Crystal, Symmetry, Functional, Result
Sr2Ca3Sb3, P63/mcm, r²SCAN+rVV10, states at Fermi level with spin-orbit coupling 0.11 per eV per atom
SnZnF4, "C2/c, monoclinic", r²SCAN shifted to the HSE06 gap, refractive index at long wavelengths 1.63; electronic permittivity 2.65; refractive index at 589 nm 1.66; birefringence at long wavelengths 0.047; birefringence at 589 nm 0.044; Abbe number 27
MgFeRhO4, P4122, r²SCAN+U, mean Bader basin volume (Mg) 5.4 Å³; mean Bader basin volume (Fe) 7.5 Å³; mean Bader basin volume (Rh) 11.8 Å³; mean Bader basin volume (O) 13.0 Å³
Bi2K3CsO5, "Cm, monoclinic", DFT-r2SCAN, nearest neighbours (Bi–O) 2.02 Å; nearest neighbours (K–O) 2.62 Å; nearest neighbours (Cs–O) 3.00 Å
Hg2CsCl4, "P-1, triclinic", r²SCAN+rVV10, field gradient Vzz (Cs) -7.33 ×10²¹ V/m²; field gradient's asymmetry (Cs) 0.56; quadrupole coupling size (Cs) 0.608 MHz; highest NQR line (Cs) 0.126 MHz
Cs5Sb2Br2, "Cmce, orthorhombic", r²SCAN+rVV10, mean Bader basin volume (Cs) 41.7 Å³; mean Bader basin volume (Sb) 56.2 Å³; mean Bader basin volume (Br) 47.9 Å³
CoSc, "Cmcm, orthorhombic", DFT-r2SCAN, mean spins within spheres (Co) 1.33 μB
Ga4Mg3Ca2, "Cmce, orthorhombic", DFT-r2SCAN, width of hyperbolic range 0.00 eV; mean interband ε2 from 800 to 2500 nm 52
Ga5Y, "Cmmm, orthorhombic", DFT-r2SCAN, states at the Fermi level 0.38 per eV per atom
RuPaB4, "Cmmm, orthorhombic", DFT-r2SCAN, "electrons per atom (filled shells, B 2p) 2.3; band centre from the Fermi level (filled shells, B 2p) -4.93 eV"
IrHg2Na3O6, "C2/m, monoclinic", DFT-r2SCAN, volume 13.0 Å³ per atom
InBiS2, "P21/m, monoclinic", r²SCAN+rVV10, shear modulus 17.4 GPa; Young's modulus 45.1 GPa; Poisson ratio 0.30; density 5.83 g/cm³; hydrostatic bulk modulus 34.7 GPa; universal anisotropy index 1.1
Ga4Pt2PdSr, "R-3m, rhombohedral", DFT-r2SCAN, unscreened plasma energy of free electrons 5.09 eV; least unscreened plasma energy over polarisations 2.39 eV; lowest plasmon 13.65 eV; plasmonic quality −ε1/ε2 at 633 nm 0.56; sunlight absorbed by an opaque piece 36 %; daylight through a 10 nm film 37 %
ZnAgY, "C2/m, monoclinic", DFT-r2SCAN, mean Bader basin volume (Y) 16.8 Å³; mean Bader basin volume (Ag) 25.2 Å³; mean Bader basin volume (Zn) 20.4 Å³
Zn3Cu3Pt2, "Pmmm, orthorhombic", DFT-r2SCAN, elastic constant (C44) 78.3 GPa; elastic constant (C55) 79.3 GPa; elastic constant (C66) 81.6 GPa
Y2CI2, P-3m1, r²SCAN+rVV10, nearest neighbours (Y–C) 2.58 Å; nearest neighbours (Y–I) 3.10 Å